Computed values

The reaction AlBr3* → Al vacancy + AlBr3(g) at a top Al atom (originally bonded to 5 F) on α-AlF3(01-12) at the pentacoordinated surface site (1.92 nm^2 surface supercell) was studied in RPBE//r²SCAN+rVV10 (remark: not checked against measurements; a state may be metastable), where its desorption energy of the volatile etch product equals 0.97 eV.